Calculations on Ba4Zr3SnO12 (P4/mmm) (under biaxial strain of +2% in the (001) plane) with PBEsol yield a volume of 14.9 Å³ per atom.
Calculations on LiBiZr2O6 (P4/mmm) with HSE06 yield a calculated band gap of 3.06 eV.
Calculations on a free-standing 2D crystal of GeSe with PBE yield an electron affinity of 3.68 eV.
Calculations on LiHgC12 (P6/mmm) (in the LiZnC12 lattice) with GFN1-xTB (tight binding) yield a density of states within about 0.4 eV of the Fermi level of 0.104 states/eV per atom.